Simulation summary

## non-crystalline InGaZnO<sub>4</sub> formed by cooling at 3 kelvin per picosecond, O atom (bonded to 1 In, 1 Ga and 1 Zn at 1.88 to 2.12 Å), pristine structure from quench run 5
HSE06 on r2SCAN geometries results
remark: such values missed their lab check; a learned potential made the glass
¹⁷O QCC (C_Q): 4.31 MHz